{"compound": "wurtzite gallium(III) nitride", "system": "pair made of a Be-on-Ga substitution and a Fe-on-Ga substitution, charge 0, spin 3, about C1 symmetry, nucleus: Ga with 4 N at 1.95 Å, 3.17 Å from the atom with the most spin", "method": "r2SCAN on HSE06 geometries", "remark": "a state with opposed spins is lower; not HSE06's ground state", "nuclear quadrupole coupling constant (NQCC) of gallium-69 [MHz]": 3.38, "site spin magnetisation (Voronoi-cell integration) [electrons]": 0.010}
{"compound": "β-gallia", "system": "pair made of a Fe-on-Ga substitution and a Zr-on-Ga substitution, charge +1, spin 5/2, on the Ga site with 6 O at a mean 2.00 Å and the Ga site with 6 O at a mean 2.00 Å, about C1 symmetry, nucleus: Ga with 4 O at 1.83 to 1.86 Å, 3.29 Å from the atom with the most spin", "method": "PBEsol on HSE06 geometries", "nuclear quadrupole coupling constant (NQCC) of gallium-69 [MHz]": 13.3, "site spin magnetisation (Voronoi-cell integration) [electrons]": 0.010}